First-principles data

r²SCAN+U+rVV10 and HSE06 predicts that hexagonal MnRbBr3 in P6_3/mmc has a static permittivity of 9.6.